RPBE gives boundary diffusion of Ti along the commensurate (coincidence) Cu(111)/3C-SiC(111) interface, Si termination (matched at 13:9 surface cells, rotated by 13.9°, SiC strained by -1.4% and -1.4%) (remark: the same calculation in r2SCAN missed its lab check; an idealized interface) an activation energy for migration of the Ti–vacancy pair on Cu sites along [-101] of 1.21 eV and an activation energy for migration of the Ti–vacancy pair on Cu sites along [1-21] of 1.21 eV.